Computed values

ordered Zr0.75Hf0.25O2 (space group Pmm2), +3% [100]/[010] shear strain | DFT-PBEsol | min. optical phonon freq. at Γ (imag. as negative) 84.87 1/cm | orientationally averaged electronic relative permittivity εr,∞ 5.486 | n∞ (orientational average) 2.342
Sc4CAs2 (space group I4/mmm) | PET-OMat-S (machine-learned potential) | min. optical phonon freq. at Γ (imag. as negative) 110.2 1/cm
Ni2Cu4Al (space group R3m) | DFT-PBEsol | min. optical phonon freq. at Γ (imag. as negative) 59.06 1/cm
VRhCoIr (space group Pmmm) | DFT-PBEsol | min. optical phonon freq. at Γ (imag. as negative) 133.9 1/cm
WTiSn2Se8 (space group C2/m) | PET-OMAD-S (machine-learned potential) | min. optical phonon freq. at Γ (imag. as negative) 29.08 1/cm
BaYNaTe3 (space group Cmcm) | PET-OMAD-S (machine-learned potential) | min. optical phonon freq. at Γ (imag. as negative) 32.77 1/cm
Li2CdSi (space group Fm-3m) | SevenNet-0 (machine-learned potential) | min. optical phonon freq. at Γ (imag. as negative) 60.40 1/cm
alpha-NbO2, under biaxial strain of +1% in the (001) plane | DFT-HSE06 | min. optical phonon freq. at Γ (imag. as negative) 77.35 1/cm
LaZrNO2 (space group Pmma) | MACE-MPA-0 (machine-learned potential) | min. optical phonon freq. at Γ (imag. as negative) -229.4 1/cm
Ca2BiI (space group P3m1) | PET-OMat-S+D3(BJ) (machine-learned potential) | min. optical phonon freq. at Γ (imag. as negative) 45.21 1/cm
Rh4Zn3Bi (space group I4/mmm) | DFT-PBEsol | min. optical phonon freq. at Γ (imag. as negative) 101.4 1/cm
Mg2GeO4 (space group P-3m1) | rigid-ion Morse (force field) | min. optical phonon freq. at Γ (imag. as negative) 48.19 1/cm
TiNb4Mo (space group F-43m) | PET-OMat-S (machine-learned potential) | min. optical phonon freq. at Γ (imag. as negative) 35.83 1/cm
Mn8FeCoZn2 (space group I4/mmm) | PET-OMat-S (machine-learned potential) (remark: not the ground state) | min. optical phonon freq. at Γ (imag. as negative) 91.28 1/cm
HgMn6Te7 (space group I-4m2) | MACE-MPA-0 (machine-learned potential) | min. optical phonon freq. at Γ (imag. as negative) 22.98 1/cm
Ti3Ag3Au (space group Amm2) | MACE-MPA-0 (machine-learned potential) | min. optical phonon freq. at Γ (imag. as negative) 38.35 1/cm